Computed values

We ran r2SCAN+rVV10 on a shorted capacitor of polar (Pca21) Hf0.5Zr0.5O2 (111) between Pt(111) electrodes (6 cation planes thick, ordered alloy, fcc Pt strained to fit the film, abrupt single-domain model, polarization counted from cubic fluorite, polarized from bottom to top, with one O vacancy just above cation plane 5 from the bottom (by its place in the cubic fluorite), on a site that is threefold in the bulk, one per 45 Å², neutral cell, planes counted from the interface that the polarization points away from) (remark: not checked against measurements; an electrode reconstructed; the vacancy moved to another sort of site, and these values are for that one) and found that its layer-resolved defect-induced band shift vs. E_F (cation layer 1) is -0.08 eV, its layer-resolved defect-induced band shift vs. E_F (cation layer 2) is -0.10 eV, its layer-resolved defect-induced band shift vs. E_F (cation layer 3) is -0.15 eV, its layer-resolved defect-induced band shift vs. E_F (cation layer 4) is -0.20 eV, its layer-resolved defect-induced band shift vs. E_F (cation layer 5) is -0.31 eV and its layer-resolved defect-induced band shift vs. E_F (cation layer 6) is -0.22 eV. When the Pt(111)/w-Al₀.₆₇Sc₀.₃₃N(0001)/Pt(111) capacitor in short circuit (8 cation planes thick, ordered alloy with zigzag chains of the rarer cation, fcc Pt strained to fit the film, abrupt single-domain model, polarized from bottom to top, with one added H atom in the bottom electrode, one per 55 Å², neutral cell, planes counted from the interface that the polarization points away from) is calculated with r2SCAN+rVV10 (remark: not checked against measurements), the layer-resolved defect-induced band shift vs. E_F (cation layer 1) is 0.01 eV, the layer-resolved defect-induced band shift vs. E_F (cation layer 2) is 0.03 eV, the layer-resolved defect-induced band shift vs. E_F (cation layer 3) is 0.03 eV, the layer-resolved defect-induced band shift vs. E_F (cation layer 4) is 0.02 eV, the layer-resolved defect-induced band shift vs. E_F (cation layer 5) is 0.02 eV and the layer-resolved defect-induced band shift vs. E_F (cation layer 6) is 0.01 eV. We ran r2SCAN+rVV10 on a shorted capacitor of polar (Pca21) Hf0.5Zr0.5O2 (001) between Ta(110) electrodes (8 cation planes thick, ordered alloy, bcc Ta strained to fit the film, abrupt single-domain model, polarization counted from cubic fluorite, polarized from bottom to top, with one O moved from the film's outermost layer into the electrode at the bottom interface, one per 79 Å², neutral cell, planes counted from the interface that the polarization points away from) (remark: not checked against measurements) and found that its layer-resolved defect-induced band shift vs. E_F (cation layer 1) is 0.14 eV, its layer-resolved defect-induced band shift vs. E_F (cation layer 2) is -0.16 eV, its layer-resolved defect-induced band shift vs. E_F (cation layer 3) is -0.14 eV, its layer-resolved defect-induced band shift vs. E_F (cation layer 4) is -0.09 eV, its layer-resolved defect-induced band shift vs. E_F (cation layer 5) is -0.07 eV and its layer-resolved defect-induced band shift vs. E_F (cation layer 6) is -0.05 eV.